{"formula": "diffusion of the pair of substitutional Cl and a vacancy on Si sites along the (211) twin boundary in C11b WSi2", "xc": "RPBE", "remark": "not checked against measurements", "defect segregation energy with respect to bulk WSi2 (negative = bound) [eV]": -1.54}